Calculated properties

CoSi₂(110), Co/Si-terminated: cyclo[CH(SiI₃)CHCHCHCH]* → cyclo[CH(SiI₂)CHCHCHCH]* + I* by optB88-vdW//rev-vdW-DF2 (remark: the same calculation in rev-vdW-DF2 missed its lab check; DFT didn't follow the whole path) => barrier height from the adsorbed reactant to the transition state 0.46 eV, transition-state level on the energy profile, with the gas-phase reactant as zero -1.25 eV
CdTe [F-43m], interstitial Na at the Cd core of the Frank partial of interstitial type, Burgers vector 1/3⟨111⟩, line along ⟨110⟩, fault plane (111), lowest core structure found, one defect per 18.5 Å of line by HSE06 on r2SCAN geometries (remark: not checked against measurements) => most stable charge state at the dislocation core with the Fermi level 65% of the way up the gap 1 e, lowest-formation-energy charge state in the bulk crystal, E_F − E_V = 65% of E_g 1 e
reaction IrCp(CO)2* → Ir(CO)2* + (Cp)* on Ir(111) precovered with 5.6 NH per nm², 1.61 nm² surface supercell by harmonic transition-state theory on RPBE//rev-vdW-DF2 (remark: the layer rearranges into a lower form than its reference; the layer has a lower arrangement that the search missed; the barrier may be too high, as the path starts above the reactants' lowest state; counts from the reactant's rearranged layer; the top may be too high, as its layer is in a higher form than the reactant's; the search may have missed a lower arrangement of the layer; no saddle was found on the path; may be too fast, as any rise to the separated fragments isn't counted) => log10 of the rate constant of the forward reaction in s⁻¹ at 200 °C -9.8, log10 of the rate constant of the forward reaction in s⁻¹ at 300 °C -5.5, log10 of the rate constant of the forward reaction in s⁻¹ at 400 °C -2.4
amorphous Al2O3 on amorphous InGaZnO4, O vacancy with added F (charge +1; 0.9 Å into the amorphous Al2O3 from the interface; nearest its centre are F at 0.0 Å, Al at 1.8 Å and Ga at 1.9 Å) in a stack by PBEsol on HSE06 geometries (remark: atoms' shifts narrowly missed their lab check; one small model of the interface; includes a wider rearrangement of the stack; atoms move off their sites) => defect-induced initial-state Al 2p core-level shift for one atom 1.8 Å from the defect center 0.77 eV, defect-induced initial-state Ga 2p core-level shift for one atom 1.9 Å from the defect center 0.35 eV, defect-induced initial-state O 1s core-level shift for one atom 2.5 Å from the defect center 0.20 eV, defect-induced initial-state O 1s core-level shift for one atom 2.7 Å from the defect center 0.37 eV, defect-induced initial-state O 1s core-level shift for one atom 2.8 Å from the defect center 1.41 eV, defect-induced initial-state O 1s core-level shift for one atom 2.9 Å from the defect center 0.00 eV
aluminum nitride, P(Al) defect, spin magnetic moments of 1 and 0 μB in charge states +1 and 0, respectively, metastable in charge state 0 by HSE06 hybrid DFT (remark: one charge is never the lowest (negative U); one vibration describes it poorly; such values missed their lab check) => electron–phonon coupling strength (Huang–Rhys factor) in charge state +1, from the geometry of charge state 0 38, effective phonon energy at charge +1, +1/0 configuration coordinate 52 meV, electron–phonon coupling strength (Huang–Rhys factor) in charge state 0, from the geometry of charge state +1 48, effective phonon energy at charge 0, +1/0 configuration coordinate 43 meV, emission FWHM at 0 K for hole capture in charge state 0 0.54 eV
ordered In₀.₂₅Al₀.₇₅As [P-43m], Pb(Al) defect, chemically ordered alloy by DD-RSH-CAM (remark: this method missed its lab check on levels) => zero-phonon line (ZPL) for hole capture at q = 0 1.51 eV, Franck-Condon shift d_FC for capture of a hole by a center of charge 0 0.21 eV, average phonon energy ⟨ħω⟩ for hole trapping at a defect of charge 0 27 meV, lower-bound Huang-Rhys factor for capture of a hole by the defect with charge 0 7.7, classical NMP hole-capture barrier (initial charge state 0) 2.03 eV, peak emission energy E_em for hole capture at charge 0 (if radiative) 1.30 eV
gaseous VEtCl3, name: trichloro(ethyl)vanadium by CCSD(T)//ωB97X-D3(BJ) (remark: not checked against measurements; a large triples correction) => vertical ionization potential 8.48 eV, adiabatic ionization energy (AIE) 8.30 eV
O vacancy near the interface of HfO2/SiO2 on Si(001) (model 2), 2.8 Å into amorphous SiO₂ from interface 3 (second SiO₂/HfO₂ interface), site bonded to 2 Si by HISS (remark: one site in one model; a metastable level in HSE06; the carrier is trapped on other atoms nearby; its rebonding leaves an atom further out short of a bond; the defect moves or rebonds away from this site; not converged with the cell's size; the same calculation in HSE06 missed its lab check) => E_t − E_v (+2/+1), Si 0.73 eV
bare Cu(111), Co atom (in C6H5CoO; bonded to 6 C, and to 3 Cu of the surface) of the adsorbed product of the step CoCp(CO)2 → Co(C5H5)(CO)* + CO*, coverage 1.14 per nm² by r2SCAN+rVV10 (remark: not fully relaxed in its magnetic state; the product may have lower forms) => shortest Co–C bond length 1.73 angstrom, Co-C bond length (max) 2.12 angstrom, d_min(Co_ads–Cu_surf) 2.46 angstrom, distance from Co to the farthest surface Cu atom bonded to it 2.48 angstrom, Δz above the uppermost heavy atom of the adsorbate-free surface 2.0 angstrom
intermetallic Ru₂Al₃ [I4/mmm], freestanding 0.66 nm thick membrane with (101) surface orientation, made, 11-layer slab, Al-terminated on both sides, outermost Al–Al interlayer spacing 0.58 Å before relaxation by RPBE on rescaled r2SCAN geometries => DOS at E_F 0.350 states/(eV atom)
Ru [P63/mmc], cleavage through a sheet of Rh on Ru sites in the (0001) plane, 3.95 Rh per nm² or 1 per 4 primitive cells of the plane, neutral cell, cut between atomic planes 2.13 Å apart by PBEsol on rescaled r2SCAN geometries (remark: the same calculation in r2SCAN missed its lab check) => segregation energy per Rh atom from the bulk to the relaxed fracture surface (negative for an embrittler) -0.34 eV, change in relaxed work of separation ΔW_sep/W_sep,0 relative to the pure crystal -3.6 %
bare, unpassivated (10-10) GaN, surface Ga atom (bonded to 3 N, and to Cl of the adsorbate; level with the adsorbate-free surface's top heavy atom) beside reacted AlCl3 (split into AlCl2 (on Ga and N) and Cl (on Ga)), adsorbate coverage of 1.01 per nm² by r2SCAN on r2SCAN+rVV10 geometries (remark: other products may be lower) => Ga Bader charge (ground state) 1.61 e, QTAIM charge of Ga in the presence of the core hole, including the hole's charge 1.91 e
indium zinc oxide (amorphous, 1 In per 2 Zn), H atom (of a hydroxyl; nearest O at 0.962 and 2.61 Å; its O has Zn at 1.93 Å (which has 4 O), Zn at 2.00 Å (5 O)) at interstitial H (charge -1; as a hydroxyl; nearest metals Zn at 2.4 Å, Zn at 2.5 Å, In at 2.9 Å, Zn at 3.0 Å and In at 3.1 Å) by LAK on r2SCAN geometries (remark: such values missed their lab check, which had only other elements; a learned potential made the glass; it may ionize in a larger cell; metals trap two of the electrons, and in HSE06 such forms are almost never as stable as charge +1; includes a lasting rearrangement of the glass) => C_Q(²H) 0.320 MHz, asymmetry parameter η of the electric field gradient tensor 0.02
beta-gallium oxide, S(O)-Oᵢ, lowest-energy configuration for each charge state by HSE06 hybrid DFT (remark: not checked against measurements) => P_min (q = 0), lowest principal value of the elastic dipole tensor P_ij (P > 0 for expansion) 18.6 eV, intermediate principal elastic dipole component, charge 0 (sign convention: positive = expansive) 21.2 eV, P_1 in the 0 charge state (elastic dipole principal values ordered P_1 ≥ P_2 ≥ P_3, positive for dilatation of the crystal) 29.8 eV
amorphous multicomponent oxide with In, Ga and Zn cations in a mole ratio of 1:3:2, O atom (bonded to 2 Ga and 1 Zn; 2.25 Å from the defect) at interstitial H (charge +1; as a hydroxyl; nearest metals Ga at 2.4 Å, Zn at 2.6 Å, In at 3.0 Å, Ga at 3.1 Å and Zn at 3.3 Å) by LAK on r2SCAN geometries (remark: such values missed their lab check; a learned potential made the glass) => ¹⁷O quadrupolar coupling constant C_Q 5.22 MHz
adsorbate-free Ta(110), surface Ta atom (bonded to 10 Ta, and to O of the adsorbate; 0.1 Å above the adsorbate-free surface's top heavy atom; one of 3 alike) beside reacted CO2 (split into CO (on Ta) and O (on Ta)), adsorbate coverage of 0.81 per nm² by r2SCAN on r2SCAN+rVV10 geometries (remark: other products may be lower) => Ta Bader charge (ground state) 0.31 e, QTAIM charge of Ta in the presence of the core hole, including the hole's charge -0.36 e
bare WC(0001), ending in W, ordered monolayer of the carboxylic acid C13H26O2 (R-COOH → RCOO* + ½ H2, R = dodecyl) by BEEF-vdW on rev-vdW-DF2 geometries (remark: not checked against measurements; a small difference, which magnifies errors; at one density or more, a carboxylate has bent over, and binds through its carbon too) => reaction energy per additional molecule as coverage goes from 3.90 to 4.55 nm⁻² (negative if favourable) -1.2 eV, reaction energy per additional molecule as coverage goes from 4.55 to 5.47 nm⁻² (negative if favourable) -2.3 eV
(100) face of β-ZrF₄, reaction Zr* + 4 F* + CH3COOH(g) → Zr vacancy + ZrF3(CH3COO)(g) + HF(g) at a top Zr atom (originally bonded to 6 F), surface unit cell of 1.54 nm² by ωB97M-V//r2SCAN+rVV10 (remark: r2SCAN+rVV10 missed its lab check on which materials etch) => energy of the overall reaction per atom removed 3.58 eV
ordered Hf₀.₅Zr₀.₅O₂ [Pc], La(Zr)-Hᵢ, polar orthorhombic phase, Hf and Zr in alternate (001) planes, charge -2, atom: O with 2 Hf at 2.05 to 2.28 Å, 1 Zr at 2.17 Å, 1 La at 2.32 Å and 2 O at 2.37 to 2.38 Å, 2.3 Å from the defect by r2SCAN meta-GGA => net Bader charge on O in the ground state -1.32 e, O Bader charge variation ΔQ with respect to the perfect lattice 0.00 e
amorphous multicomponent oxide with In, Ga and Zn cations in a mole ratio of 1:3:6, Zn atom (bonded to 4 O at 1.87 to 2.29 Å), quenched structure 5, no defects by r2SCAN with semicore states (remark: such values missed their lab check; a learned potential made the glass) => C_Q(⁶⁷Zn) 36.5 MHz
α-cristobalite SiO₂(101) terminated by 4.9 non-geminal single silanol groups per nm², reaction O-SiH2(SiH3)* + O3 → O-SiH(SiH3)(OOOH)* (oxidant's insertion; following O-H* + Si3H8 → O-SiH2(SiH3)* + SiH4; the grafted Si is bonded to one O of the surface), surface cell area 1.63 nm² by transition-state theory on RPBE//r2SCAN+rVV10 (remark: not checked against measurements; one determinant describes ozone poorly) => decadic logarithm of the rate per available site in 1/s, from the gas phase over the barrier, at 1 Torr and 100 °C -1.5, decadic logarithm of the rate per available site in 1/s, from the gas phase over the barrier, at 1 Torr and 200 °C -0.8, decadic logarithm of the rate per available site in 1/s, from the gas phase over the barrier, at 1 Torr and 300 °C -0.3, decadic logarithm of the rate per available site in 1/s, from the gas phase over the barrier, at 1 Torr and 400 °C 0.1
Nb4N3 [I4/mmm], Na on Nb's site, the lowest of the inequivalent sites by r2SCAN meta-GGA (remark: not checked against measurements) => solution energy of Na relative to bulk Na and bulk Nb 1.29 eV
otherwise clean In₀.₂₅Ga₀.₇₅N(10-10) surface, reaction NH3(g) + CH3* → NH2* + CH4(g) (exchange with a surface group; the molecule's H atom bonds to the surface group's C atom, and the rest of the molecule stays on the surface) at a surface Ga atom, H on an adjacent N, 1.39 nm² surface cell by ωB97M-V//r2SCAN+rVV10 (remark: not checked against measurements; one random arrangement of the alloy) => adsorption energy prior to reaction, negative for binding -1.57 eV, E_rxn (separated products vs. separated reactants) -0.37 eV, energy of reaction from isolated reactants to adsorbed products, before any product desorbs -0.66 eV, desorption energy of the gas-phase product 0.29 eV
cleavage of the Si-C bond in SiF₃-C₆H₅ by aqueous HF₂⁻, a cluster model for as-deposited and plasma-treated low-k dielectrics, 3 additional explicit water molecules, 1 M etchant, associative mechanism by r2SCAN-D4/SMD//B3LYP-D4 (remark: this method missed its lab check) => overall free-energy barrier ΔG‡ (25 °C, largest climb from the reactants or any earlier minimum) 68.6 kJ mol⁻¹, base-10 logarithm of the per-bond Eyring rate in s⁻¹ at 25 °C and an etchant concentration of 1 mol L⁻¹ 0.8